Simulation summary

* N in place of one Ru atom in the top plane of the Al/Ru-terminated RuAl(110) surface, N relaxes off the site: rev-vdW-DF2 N z-coordinate relative to the top atoms of the clean slab (positive towards vacuum) 0.17 Å, N offset from the lattice site 2.22 Å, shortest N–Al distance 1.81 Å, shortest N–Ru distance 2.01 Å, Bader charge of the nitrogen atom -1.67 e, Δr_max (host atoms) 0.35 Å
* substitutional N at a site 3.7 Å below the Rh(100) surface, N does not stay on-site when relaxed: rev-vdW-DF2 N z-coordinate relative to the top atoms of the clean slab (positive towards vacuum) -3.71 Å, N offset from the lattice site 1.91 Å, shortest N–Rh distance 1.98 Å, Bader charge of the nitrogen atom -0.78 e, Δr_max (host atoms) 0.11 Å
* N in place of one Mo atom 2.3 Å below the Mo/Si-terminated tetragonal MoSi2(110) surface, N relaxes off the site: rev-vdW-DF2 (remark: metastable, as the impurity lies over 1 eV lower away from the site) N z-coordinate relative to the top atoms of the clean slab (positive towards vacuum) -1.78 Å, N offset from the lattice site 1.29 Å, shortest N–Si distance 1.84 Å, Bader charge of the nitrogen atom -2.03 e, Δr_max (host atoms) 0.24 Å